molybdenite (molybdenum disulphide) (space group P6$_{3}$/mmc), interstitial Ni atom by r²SCAN+rVV10 with HSE06 band edges (remark: a lower state may be missing; less sure for a partly filled d or f shell) -> (+/0) donor level above the valence band 0.19 eV, (+/0) donor level below the conduction band 1.29 eV
TaN (tantalum mononitride) (space group P$\bar{6}$m2), freestanding 0.72-nm-thick (0001)-oriented thin film, 5-atomic-layer slab, Ta termination on both surfaces, ordered O overlayer adsorbed on the upper one at a coverage of 6.7 atoms/nm² by DFT (r2SCAN) -> vertical distance of oxygen above the slab's uppermost atom 1.16 Å, shortest O(ads)–Ta interatomic distance 2.00 Å
fragmentation of gaseous V(NH$_{2}$)$_{3}$ into V(NH$_{2}$)$_{2}$ and NH$_{2}$⁻ upon electron capture by CCSD(T)//ωB97X-D3(BJ) (remark: not checked against measurements) -> thermochemical threshold E$_{th}$(0 K) 2.85 eV
gas-phase dissociative electron attachment e⁻ + AsHMe → AsMe⁻ + H by PBE0-D3(BJ)//ωB97X-D3(BJ) (remark: not checked against measurements) -> thermochemical threshold E$_{th}$(0 K) 2.15 eV
the reaction Ir(CH2CHCH2)2* + O* → Ir(CH2CHCH2)(CH2CHCH)* + OH* on Ir(211) by rev-vdW-DF2 -> C-H bond length in the transition state (breaking bond) 1.29 Å, d(H–O) at the transition state for the incipient bond 1.30 Å, magnitude of the TS imaginary frequency with the slab atoms held fixed 1283 cm-1, q$_{Bader}$(ads) at the TS -0.70 e, ZPE difference between transition state and initial state -0.11 eV
one H trapped in an O vacancy in amorphous In$_{2}$O$_{3}$, 7 sampled electron trap sites, E$_{F}$ at the CBM by HSE06 (relaxed in HSE06) (remark: a learned potential made the glass; not checked against measurements) -> fraction of sites with stable charge state +1 100 %
(101) face of α-cristobalite (SiO$_{2}$) bearing 4.9 single silanol groups per square nanometer, RuO4 adsorbed, 1.63 nm² supercell by optB88-vdW//r²SCAN+rVV10 (remark: not checked against measurements) -> non-dissociative adsorption energy (negative if bound) -0.48 eV
gas-phase dissociation HfF4(thf) → HfF3(thf) + F, thf: tetrahydrofuran by ωB97M-V//ωB97X-D3(BJ) (remark: not checked against measurements) -> bond strength (BDE, 0 K) 7.04 eV
non-symmetric 66° grain boundary on (3 $\bar{2}$ 5)_1/($\bar{4}$ $\bar{1}$ 5)_2 in NiSi of the MnP type by r²SCAN + Landauer transport (remark: this method missed its lab check on pure metals' clean boundaries; a lower structure may exist; may depend on the cell's size; may not be converged) -> area-normalized resistance 1.91 fΩ m², mean probability of electron backscattering into the (3 $\bar{2}$ 5) grain for incidence from that grain 53.0 %, mean probability of electron backscattering into the ($\bar{4}$ $\bar{1}$ 5) grain for incidence from that grain 54.2 %, specific Landauer conductance (per unit area) 0.2815 ×10¹⁵ S/m²
a-InGaZnO$_{4}$ with interstitial O, mean of the values at the individual sites by DFT (r2SCAN) (remark: a learned potential made the glass; not checked against measurements, and a related check on crystals missed) -> (0/2-) transition level above the valence band 0.53 eV
lone Ag atom on a substrate-free h-BN monolayer with a four-atom hole left by taking out one B and its three nearest neighbours by RPBE on r²SCAN+rVV10 geometries (remark: not checked against measurements; leaving the opening costs more) -> barrier to cross the sheet from its landing position 0.25 eV
gaseous GeF4(OH2), name: aquatetrafluorogermanium by binary-encounter-Bethe (BEB) theory on Hartree-Fock orbitals with an ωB97M-V threshold (remark: not checked against measurements) -> total electron-impact ionization cross section at 15 eV 0.0382 Å², total electron-impact ionization cross section at 20 eV 0.609 Å², total electron-impact ionization cross section at 30 eV 3.12 Å², total electron-impact ionization cross section at 50 eV 6.04 Å², total electron-impact ionization cross section at 70 eV 7.36 Å², total electron-impact ionization cross section at 100 eV 8.02 Å²
an NbOI2-type monolayer of NbOBr2, at +4% strain along the halogen-bridged axis with the other axis held, relaxed from a polar start by r²SCAN+rVV10 (remark: not checked against measurements) -> valence band maximum relative to the vacuum above (at X) -5.876 eV, vacuum-aligned CBM at Y (top-side vacuum reference) -4.902 eV
aqueous conversion of [Ti(C2H4NO2)2(OH)2] (distorted octahedral, singlet, ligand bound by 2 amine N and 2 carboxyl O) to [TiO(C2H4NO2)(C2H5NO2)(OH)] (trigonal bipyramidal, singlet, ligand bound by 1 amine N and 2 carboxyl O, protonated at amine N), balanced by liquid water; ligand, in any protonation state: glycinate by LC-ωPBE-D3(BJ)/SMD//B3LYP-D4 with no outer waters (remark: not checked against measurements) -> standard Gibbs free energy change at 25 °C 11.7 kJ/mol
bulk crystalline HfF$_{4}$ (space group C2/c), etch reaction HfF4(s) + 3 H2(g) → HfH3F(g) + 3 HF(g) by ωB97M-V//r²SCAN+rVV10 (remark: only r2SCAN+rVV10 has a lab check's verdict) -> overall reaction energy per removed atom 9.31 eV
diamond cubic silicon (space group Fd$\bar{3}$m), interstitial Zr atom, charge +2, spin 1, about C3v symmetry, nucleus: Zr with 10 Si at 2.52 to 2.85 Å, part of the defect and with the most spin by r²SCAN on HSE06 geometries (remark: hardly checked against measurements for such a metal; the orbital term is left out, and may be large; the isotropic part lacks core polarization; in a test radical the isotropic part was over 25% off the all-electron value) -> ⁹¹Zr anisotropic hyperfine coupling constant b (A∥ = a + 2b) 2.10 MHz
single gas-phase pair of neutral Sc and Ga atoms, lowest state found, referenced to the free atoms by scalar-relativistic LDA (remark: not checked against measurements) -> interaction potential at an internuclear distance of 0.5 Å 1158.5 eV, interaction potential at an internuclear distance of 0.6 Å 616.9 eV, interaction potential at an internuclear distance of 0.7 Å 358.6 eV, interaction potential at an internuclear distance of 0.8 Å 223.3 eV, interaction potential at an internuclear distance of 0.9 Å 144.0 eV, interaction potential at an internuclear distance of 1 Å 93.82 eV
aqueous cleavage of the Ge-N bond of Ge(OH)3-NHGeH3 (a cluster model of germanium oxynitride) by HF, 3 additional explicit water molecules, 1 M etchant, associative mechanism by ωB97M-V/C-PCM//B3LYP-D4 (remark: this method missed its lab check) -> Gibbs free energy of activation ΔG‡ at 25 °C for the greatest climb from the reactants or any previously reached minimum 43.4 kJ/mol, log10(k$_{Eyring}$/s⁻¹) per bond at 25 °C with 1 mol/L etchant 5.2
a shorted capacitor of monoclinic (P21/c) ZrO2 (001) between Ti-ended TiN(111) electrodes, 8 cation planes thick, clamped to the polar phase's lattice, twofold axis a along the polar phase's long axis, rock-salt TiN strained to fit the film, abrupt single-domain model by LDA on r²SCAN+rVV10 geometries (remark: not checked against measurements) -> total energy referenced to the corresponding polar-phase capacitor 3 meV per formula unit, part of the energy relative to the polar capacitor that comes from the two interfaces and the field 0.39 J/m²
aqueous cleavage of the Si-C bond of Si(OH)3-CH2Cl (a cluster model of a low-k film, as made or after a plasma) by HF2⁻, 3 additional explicit water molecules, 1 M etchant, associative mechanism by DLPNO-CCSD(T)/CBS//B3LYP-D4 plus ωB97M-V/SMD solvation (remark: this method missed its lab check) -> Gibbs free energy of activation ΔG‡ at 25 °C for the greatest climb from the reactants or any previously reached minimum 130.4 kJ/mol, log10(k$_{Eyring}$/s⁻¹) per bond at 25 °C with 1 mol/L etchant -10.1
single Rh atom on freestanding 1H-WS$_{2}$ monolayer with two adjacent S vacancies in the top S layer by rev-vdW-DF2 on r²SCAN+rVV10 geometries (remark: the same calculation in r2SCAN+rVV10 missed its lab check) -> E$_{sheet}$ + E$_{free}$ atom − E$_{sheet}$+atom at the most stable site 5.21 eV, E$_{TS}$ − E$_{free}$ atom for penetration through the sheet -1.38 eV, energy at the most stable site relative to an adatom on the pristine sheet -2.22 eV, energy of the penetration transition state referenced to the adatom on the pristine sheet 1.62 eV
amorphous In-Ga-Zn-O (In:Ga:Zn = 1:3:2), O atom (bonded to 3 Ga and 1 Zn; 3.37 Å from the defect) at an O vacancy holding two H (charge 0; as two H on metals; the missing O was bonded to 2 Ga and 1 Zn; nearest metals Ga at 1.7 Å, Zn at 2.0 Å, Ga at 2.0 Å, Ga at 3.1 Å and In at 3.4 Å) by DFT (r2SCAN) (remark: not checked against measurements; a learned potential made the glass; with the core hole its sign may differ) -> initial-state ΔBE(O 1s) vs. the O mean in the defect-free film 0.29 eV, initial-state chemical shift of the O 1s XPS binding energy from the same atom's defect-free value 0.10 eV
gaseous In(AsH3), name: (arsine)indium by r²SCAN-D4//ωB97X-D3(BJ) (remark: not checked against measurements) -> ionisation energy (vertical) 5.45 eV, AIE 5.38 eV, vertical EA 0.46 eV, AEA 0.60 eV, vertical detachment energy (VDE) of the anion 0.59 eV
wurtzite-structure AlN with 8.33% of its cation sites occupied by Gd, (0001) layer under equibiaxial strain of +3%, one Al$_{44}$Gd$_{4}$N$_{48}$ special quasi-random cell, domain-wall-free polarity inversion through the h-BN-like layered structure by DFT (r2SCAN) -> spontaneous polarisation along c, taken as half the switched charge 112.9 μC/cm²